r2SCAN run on HgZn₃SeTe₃ (Amm2, orthorhombic), aluminum substituting for zinc (Al_Zn) (next to 1 Se and 3 Te), 1 in every 12 substituted finished: lattice constant a = 4.353 Å, lattice constant b = 8.676 Å, lattice constant c = 12.31 Å, mean distance from the doped site to its 4 nearest neighbours = 2.612 Å, change in volume per atom = 1.092 %
r2SCAN run on Fe-Co-Ga compound Fe₄CoGa (P4/mmm, tetragonal) finished: lattice constant a = 2.959 Å, lattice constant c = 8.172 Å
r2SCAN run on In₂Al₂NAs₃ (P-4m2, tetragonal) finished: lattice constant a = 3.976 Å, lattice constant c = 11.15 Å, density = 4.919 g/cm³, mean distance to the nearest neighbour = 2.371 Å, mean distance from N to its 4 nearest neighbours = 2.263 Å
r2SCAN+D3(BJ) run on TaW₃S₆Se₂ (Pmm2, orthorhombic) finished: lattice constant a = 3.242 Å, lattice constant b = 12.49 Å, lattice constant c = 5.617 Å
r2SCAN run on rubidium lead thallium bromide (RbPbTlBr₆) (P312, trigonal) finished: lattice constant a = 7.580 Å, lattice constant c = 7.309 Å, density = 4.459 g/cm³, mean distance to the nearest neighbour = 2.884 Å, shortest distance between two atoms = 2.781 Å
HSE06 run on indium aluminum antimonide (In₄AlSb₅) (I-4m2, tetragonal) finished: lattice constant a = 4.583 Å, lattice constant c = 32.23 Å, density = 5.373 g/cm³, mean distance to the nearest neighbour = 2.789 Å, shortest distance between two atoms = 2.711 Å
r2SCAN run on Ga₄P₃As (Pm, monoclinic) finished: lattice constant a = 6.745 Å, lattice constant b = 3.893 Å, lattice constant c = 12.90 Å
HSE06 run on Sr₃GeSe₄ (Pmn2₁, orthorhombic) finished: lattice constant a = 12.34 Å, lattice constant b = 6.227 Å, lattice constant c = 6.227 Å